Simulation summary

According to r2SCAN, the (001) surface plane of orthorhombic Pd2 Te1 (Pnma, #62) has a work function of 4.7 eV.
At the r2SCAN level, the (111) surface of Hf4NiGa (P4/mcc) shows a work function of 3.8 eV.